Calculations on an O atom (neighbours Ga at 1.78 Å (which has 4 O), Zn at 1.91 Å (4 O), Zn at 2.03 Å (3 O); 2.67 Å from the defect) at an O vacancy holding one H (charge -1; as H on metal; the missing O was bonded to 1 In, 1 Ga and 2 Zn; nearest metals Zn at 1.8 Å, In at 2.0 Å, Ga at 2.2 Å, Zn at 2.3 Å and In at 3.4 Å) in a-InGaZnO4 (cooling rate 270 K/ps) with LAK on r²SCAN geometries (remark: such values missed their lab check; a learned potential made the glass; it may ionize in a larger cell; metals trap two of the electrons, and in HSE06 such forms are almost never as stable as charge +1; includes a lasting rearrangement of the glass) yield a ¹⁷O quadrupole coupling constant (C_Q) of -4.51 MHz and a quadrupolar asymmetry of 0.58.